Calculated properties

Crystal, Symmetry, Case, Theory, Result
AgCu3Zn4, P4/mmm, [001] axis strained uniaxially by -0.75%, LDA, "density of states within about 0.2 eV of the Fermi level 0.242 states/eV per atom; energy relative to the unstrained cell 0.155 meV/atom; uniaxial stress, positive in tension -0.372 GPa"
CoF6W, R-3, same cell size and shape as CoCrF6, PBEsol, density of states within about 0.2 eV of the Fermi level 0.709 states/eV per atom; spin polarisation near the Fermi level -100 %; largest spin moment on one atom 2.388 μB
Ir3Pd, Pmmn, -, LDA, density of states within about 0.2 eV of the Fermi level 1.499 states/eV per atom
MnNbZn4, F-43m, -, SCAN, density of states within about 0.2 eV of the Fermi level 0.395 states/eV per atom; spin polarisation near the Fermi level 30.04 %; largest spin moment on one atom 3.581 μB